Simulation summary

Within HSE, an O vacancy with 2 La in place of 2 Hf beside it near the interface of orthorhombic HfO2(100) on amorphous SiO2 (at a depth of 0.7 Å in orthorhombic HfO₂, measured from interface 1) (remark: one site in one model; includes a wider rearrangement of the stack; this method missed its lab check) is found to have an ε(0/-2) − E_VBM (orthorhombic HfO₂) of 5.44 eV.